Within r2SCAN, diffusion of the interstitial B along the Σ5 (310)[001] symmetric tilt grain boundary in fluorite NiSi2 (remark: not checked against measurements; some host atoms leave their sites in the lowest form) is found to have a defect segregation energy with respect to bulk NiSi2 (negative = bound) of -3.37 eV.
Within r2SCAN, diffusion of the interstitial O along the coincidence interface of Si-terminated NiSi2(111) with Ti-terminated TiN(111) (matched at 7:12 surface cells, rotated by 10.9°, TiN strained by -2.8% and -2.8%) (remark: this method missed its lab check; an idealized interface) is found to have a defect segregation energy with respect to bulk NiSi2 (negative = bound) of -2.01 eV.